With DFT (r2SCAN), we obtain for PtPbBi in P-62m a formation energy per atom of -0.2 eV/atom. With r2SCAN+rVV10, we obtain for BeNaSi₃P₅ in #15 a formation energy per atom of -0.4 eV/atom. Calculations on WZrTeO₈ in #1 with DFT (r2SCAN) yield a formation energy per atom of -2.2 eV/atom. Calculations on BaCu9Ge4 in I4/mcm with DFT (r2SCAN) yield a formation energy per atom of -0.2 eV/atom. With r2SCAN+rVV10, we obtain for SnSc₂Te in #141 a formation energy per atom of -1.0 eV/atom. With hybrid DFT (HSE06), we obtain for Sn₃Zn₁₄Mg₄PbTe₂O₃₂ in #5 a formation energy per atom of -1.6 eV/atom. With r2SCAN+rVV10, we obtain for Zr2Al3C3Bi2 in P63/mmc a formation energy per atom of -0.4 eV/atom. Calculations on Na3Dy4Cu24NiO32 in R-3 with r2SCAN+U yield a formation energy per atom of -1.3 eV/atom. With DFT (r2SCAN), we obtain for Li2HgSiTe2S2 in C2 a formation energy per atom of -0.8 eV/atom. Calculations on CdPt₂Ti in #59 with DFT (r2SCAN) yield a formation energy per atom of -0.7 eV/atom. Calculations on Ta₉HfO₂₅ in #2 with DFT (r2SCAN) yield a formation energy per atom of -3.1 eV/atom. Calculations on AlPtSc in #194 with DFT (r2SCAN) yield a formation energy per atom of -1.2 eV/atom. With DFT (r2SCAN), we obtain for ScZrRuCu in P4/nmm a formation energy per atom of -0.4 eV/atom. With r2SCAN+rVV10, we obtain for Ti₁₃Se₁₀S₁₆ in #164 a formation energy per atom of -1.4 eV/atom. With r2SCAN+D4, we obtain for W₂V₂O₁₁ in #2 a formation energy per atom of -2.4 eV/atom. With DFT (r2SCAN), we obtain for WZnMgO₅ in #12 a formation energy per atom of -2.3 eV/atom.